DFT results

Al₁₂Fe₇ (P1̄), (100) face by DFT-r2SCAN => vacuum work function 4.2 eV